Calculated properties

| Formula | Case | Functional | Remark | Energetically favored charge state with the Fermi level at the top of the valence band of amorphous HfO2 [e] | Stable charge state with the Fermi level at the conduction band minimum of a-HfO2 [e] |
|---|---|---|---|---|---|
| vacant O site near the boundary between non-crystalline HfO2 and non-crystalline Al2O3 | at a depth of 0.5 Å in amorphous Al2O3 from interface 2, with 2 Al and 1 Hf nearest neighbors | HSE | one site in one model; shallow levels aren't counted; a nearby site is lower; a lower state of another sort isn't counted; a lower structure may be missing | 2 | -2 |
| an O vacancy near the interface of amorphous HfO2 on amorphous SiO2 | 2.7 Å into the amorphous HfO2 from interface 1, at a site bonded to 3 Hf | TASK | one site in one model; shallow levels aren't counted; includes a wider rearrangement of the stack; a lower structure may be missing | 2 | 0.00 |